Simulation summary

- polar o-phase HfO₂ with Zr replacing 75% of the cations plane by plane, in adjacent cation planes normal to its b axis, stress-free, Zr24Hf8O64 cell, uniform polarization reversal with the polar and spacer layers swapping roles: r2SCAN+rVV10 (remark: not checked against measurements; another path to the same state is lower) ΔEsw (switching barrier) 103.3 meV per formula unit
- Sc,F-codoped polar orthorhombic HfO₂ (Pca2₁) with Sc on 3.12% of cation sites and F on 1.56% of anion sites, stress-free, one quasi-random Hf31ScO63F cell, uniform polarization reversal with the polar and spacer layers swapping roles: DFT-LDA (remark: not checked against measurements; another path to the same state is lower) ΔEsw (switching barrier) 138.8 meV per formula unit
- polar orthorhombic (Pca2_1) HfO₂, Sn on 6.25% of cation sites, uncompensated O vacancies on 1.56% of O sites, stress-free, one quasi-random Hf30Sn2O63 cell, uniform polarization reversal with oxygen crossing the cation planes, through Pbcm: r²SCAN (remark: not checked against measurements) ΔEsw (switching barrier) 168.9 meV per formula unit, ΔE between final and initial polarization states, E_final − E_initial, with dopants kept on their original sites 0.1 meV per formula unit, ½ΔP on switching, c-axis component 69.8 μC cm⁻²
- polar Pca2₁ phase of HfO₂ with 6.25 cat.% Ce, (001) film at +2% biaxial strain, one quasi-random Hf30Ce2O64 cell, uniform polarization reversal with oxygen crossing the cation planes, through Pbcm: r²SCAN (remark: not checked against measurements) ΔEsw (switching barrier) 188.8 meV per formula unit, ΔE between final and initial polarization states, E_final − E_initial, with dopants kept on their original sites -0.1 meV per formula unit, ½ΔP on switching, c-axis component 74.3 μC cm⁻²